formula  system  method  remark  O 1s binding energy shift without final-state effects, relative to the O average in the defect-free film [eV]  initial-state ΔBE(O 1s) vs. the same atom without the defect [eV]
amorphous In-Ga oxide (In:Ga = 1:5)  O atom (bonded to 1 In and 2 Ga; 2.40 Å from the defect) at an O vacancy (charge 0; the missing O was bonded to 3 Ga; nearest metals Ga at 1.5 Å, Ga at 1.5 Å, Ga at 3.4 Å, Ga at 3.7 Å and Ga at 3.7 Å)  DFT (r2SCAN)  not checked against measurements; a learned potential made the glass; includes a lasting rearrangement of the glass; with the core hole its sign may differ  0.16  0.21
amorphous phase of In-Ga-Zn-O with 2:3:1 cation stoichiometry  O atom (bonded to 1 In, 1 Ga and 1 Zn; to 2 In, 1 Ga and 1 Zn without the defect; 3.28 Å from the defect) at an O vacancy (charge 0; the missing O was bonded to 2 In and 2 Ga; nearest metals Ga at 1.7 Å, In at 1.9 Å, Ga at 2.6 Å, In at 2.7 Å and Ga at 3.6 Å)  DFT (r2SCAN)  not checked against measurements; a learned potential made the glass; with the core hole its sign may differ  -0.62  0.04
amorphous indium-gallium oxide (2:1 In:Ga)  O atom (bonded to 4 In; 3.81 Å from the defect) at an O vacancy (charge +2; the missing O was bonded to 2 In and 1 Ga; nearest metals Ga at 2.6 Å, In at 2.6 Å, In at 2.8 Å, In at 3.2 Å and In at 3.4 Å)  DFT (r2SCAN)  not checked against measurements; a learned potential made the glass; includes a lasting rearrangement of the glass; without the cell's charged background, about 0.2 eV higher per unit of positive charge; with the core hole its sign may differ  -0.14  -0.19
amorphous gallium-zinc oxide (1:5 Ga:Zn)  O atom (bonded to 1 Ga and 2 Zn; 2.64 Å from the defect) at interstitial H (charge -1; as a hydroxyl; nearest metals Zn at 2.3 Å, Zn at 2.5 Å, Zn at 2.8 Å, Zn at 3.0 Å and Zn at 3.4 Å)  DFT (r2SCAN)  not checked against measurements; a learned potential made the glass; metals trap two of the electrons, and in HSE06 such forms are almost never as stable as charge +1; includes a lasting rearrangement of the glass; without the cell's charged background, about 0.2 eV higher per unit of positive charge; with the core hole its sign may differ  -0.42  -0.20
am-Ga2O3  O atom (bonded to 3 Ga; 2.67 Å from the defect) at an O vacancy holding one H (charge +1; as H on metal; the missing O was bonded to 3 Ga; nearest metals Ga at 1.7 Å, Ga at 1.9 Å, Ga at 2.3 Å, Ga at 3.0 Å and Ga at 3.7 Å)  DFT (r2SCAN)  not checked against measurements; a learned potential made the glass; without the cell's charged background, about 0.2 eV higher per unit of positive charge; with the core hole its sign may differ  0.69  0.36
amorphous Ga-Zn oxide (Ga:Zn = 2:1)  O atom (bonded to 2 Ga and 1 Zn; 2.85 Å from the defect) at interstitial H (charge -1; as H on metal; nearest metals Ga at 1.6 Å, Ga at 2.0 Å, Ga at 2.5 Å, Ga at 3.1 Å and Zn at 3.4 Å)  DFT (r2SCAN)  not checked against measurements; a learned potential made the glass; usually not the lowest form at this charge; without the cell's charged background, about 0.2 eV higher per unit of positive charge; with the core hole its sign may differ  0.17  0.17
amorphous In-Ga oxide (In:Ga = 1:1)  O atom (bonded to 3 Ga; 2.73 Å from the defect) at interstitial H (charge +1; as a hydroxyl; nearest metals Ga at 2.5 Å, In at 2.6 Å, In at 2.9 Å, Ga at 3.1 Å and Ga at 3.2 Å)  DFT (r2SCAN)  not checked against measurements; a learned potential made the glass; without the cell's charged background, about 0.2 eV higher per unit of positive charge; with the core hole its sign may differ  -0.32  0.17
amorphous phase of In-Ga-Zn-O with 1:4:1 cation stoichiometry  O atom (bonded to 3 Ga; to 2 Ga without the defect; 3.53 Å from the defect) at an O vacancy with one H 2.5 Å away (charge +1; as H on metal; the missing O was bonded to 3 Ga; the metals nearest to the vacant site are Ga at 1.8 Å, Ga at 2.2 Å, Ga at 2.3 Å, Zn at 2.8 Å and Ga at 3.1 Å)  DFT (r2SCAN)  not checked against measurements; a learned potential made the glass; without the cell's charged background, about 0.2 eV higher per unit of positive charge; with the core hole its sign may differ  -0.28  0.09
amorphous phase of In-Ga-Zn-O with 1:1:2 cation stoichiometry  O atom (bonded to 1 In, 1 Ga and 1 Zn; 2.82 Å from the defect) at an O vacancy (charge 0; the missing O was bonded to 2 Ga and 1 Zn; nearest metals Zn at 1.5 Å, Ga at 1.8 Å, Ga at 2.1 Å, Zn at 3.1 Å and Zn at 3.3 Å)  DFT (r2SCAN)  not checked against measurements; a learned potential made the glass; includes a lasting rearrangement of the glass; with the core hole its sign may differ  -0.03  0.06
amorphous gallium-zinc oxide (5:1 Ga:Zn)  O atom (bonded to 2 Ga and 1 Zn; 3.27 Å from the defect) at an O vacancy holding two H (charge 0; as two H on metals; the missing O was bonded to 3 Ga; nearest metals Ga at 1.7 Å, Ga at 1.9 Å, Ga at 2.1 Å, Zn at 2.9 Å and Ga at 3.0 Å)  DFT (r2SCAN)  not checked against measurements; a learned potential made the glass; with the core hole its sign may differ  0.34  -0.11
amorphous In-Zn oxide (In:Zn = 2:1)  O atom (bonded to 2 In and 2 Zn; 2.13 Å from the defect) at interstitial H (charge +1; as a hydroxyl; nearest metals Zn at 2.4 Å, In at 2.6 Å, Zn at 2.8 Å, In at 2.9 Å and In at 2.9 Å)  DFT (r2SCAN)  not checked against measurements; a learned potential made the glass; without the cell's charged background, about 0.2 eV higher per unit of positive charge; with the core hole its sign may differ  0.28  0.17
amorphous indium-zinc oxide (5:1 In:Zn)  O atom (bonded to 4 In; 3.62 Å from the defect) at interstitial H (charge -1; as a hydroxyl; nearest metals Zn at 2.6 Å, In at 2.6 Å, In at 2.7 Å, In at 2.8 Å and In at 2.8 Å)  DFT (r2SCAN)  not checked against measurements; a learned potential made the glass; it may ionize in a larger cell; metals trap two of the electrons, and in HSE06 such forms are almost never as stable as charge +1; includes a lasting rearrangement of the glass; without the cell's charged background, about 0.2 eV higher per unit of positive charge; with the core hole its sign may differ  -0.18  0.04